Simulation summary

[vdW-DF2] antifluorite K2O (Fm-3m): CBM effective mass = 0.39 m_0